Formula, Symmetry, experimental value, Functional, High-frequency dielectric constant (HSE06)
Ti3SnO8, P2, -, "HSE06, on the structure from r2SCANh", 5.29
CdSn3Nb2O9, Cm, -, "HSE06, on the structure from r2SCAN", 4.91
PbSb2O6-type CaSb2O6, P-31m, -, "HSE06, on the structure from r2SCAN", 3.26
Sr2La2O5, "Cmce, orthorhombic", -, "HSE06, on the structure from r2SCAN", 4.00
Na5Mg3Sb2O10, P1, -, "HSE06, on the structure from r2SCAN+U", 3.23
NaCdSbS3, "C2/c, monoclinic", -, "HSE06, on the structure from r2SCAN+rVV10", 6.64
Sr2CoTeO6, P21/c, -, "HSE06, on the structure from r2SCAN+U", 3.78
ZnInGaTe4, I-4, -, "HSE06, on the structure from r2SCANh", 8.26
BiTaO4, Pnna, -, "HSE06, on the structure from r2SCANh", 4.98
orthorhombic perovskite neodymium scandate, -, -, "HSE06, on the structure from r2SCAN", 4.24
K2NiF4-type calcium orthogermanate, -, -, "HSE06, on the structure from r2SCAN0", 3.49
copper chromite, "I41/amd, tetragonal", -, "HSE06, on the structure from r2SCAN+U", 5.36
wollastonite-type calcium metagermanate, -, -, "HSE06, on the structure from r2SCAN", 2.84
CaFe3Ti4O12, Im-3, -, "HSE06, on the structure from r2SCAN+U", 5.78
CuAlGeSe4, "I-4, tetragonal", -, "HSE06, on the structure from r2SCANh", 7.08
TiV2O4, Fd-3m, -, "HSE06, on the structure from r2SCAN+U", 5.96
InPS4, I-4, -, "HSE06, on the structure from HSEsol", 4.97
brownmillerite Sr2In2O5, Ima2, -, "HSE06, on the structure from r2SCANh", 3.61
Bi2NiO6, "P42/mnm, tetragonal", -, "HSE06, on the structure from r2SCAN+U", 6.17
wurtzite CoO, P63mc, CoO (Fm-3m): electronic permittivity = 5.3 (295 K), "HSE06, on the structure from r2SCAN+U", 4.28
lithium ditungstate, "P-1, triclinic", -, "HSE06, on the structure from r2SCAN", 3.34
Cs3B3Se10, P-1, -, "HSE06, on the structure from r2SCAN+rVV10", 4.55